First-principles data

DFT-r2SCAN run on O vacancy with added H near the interface of amorphous Al2O3 on β-Ga2O3(-201), 1.1 Å into the β-Ga2O3 from interface 1 (remark: one site in one model; the passivant doesn't stay bonded at the defect; its depth differs with its charge; not checked against measurements) finished: binding energy (positive if bound) relative to interstitial H 4.3 Å into the β-Ga2O3 (Fermi level at the VBM of β-Ga2O3) = 0.14 eV